Simulation summary

At the transition-state theory on ωB97M-V//r²SCAN+rVV10 level, the reaction O-[C3H9Si]* + HfCl4 → O-HfCl3* + [C3H9Si]Cl at a full inhibitor layer of (dimethylamino)trimethylsilane (bound by SiMe3(NMe2) + H* → SiC3H9* + C2H7N; 3.0 per nm²), less one molecule per cell, on hydroxylated monoclinic ZrO2(-111), with 4.5 bridging OH per nm² (1.33 nm² cell, gas at 10 Pa) (remark: not checked against measurements; with estimated vibrations) shows a log10(net TOF / s⁻¹) at 150 °C, without competing reactions of -3.7, a log10(net TOF / s⁻¹) at 250 °C, without competing reactions of -0.5 and a log10(net TOF / s⁻¹) at 350 °C, without competing reactions of 1.7.

At the PBEsol + Boltzmann transport level, rhodium monoboride [P6$_3$/mmc] (remark: the same calculation in r2SCAN missed its lab check) shows a phonon-limited electrical resistivity along a at 673 K of 22.4 uOhm cm, a ρ$_c$(673 K), phonon-limited of 14.0 uOhm cm and a direction-averaged phonon-limited resistivity at 673 K of 18.6 uOhm cm.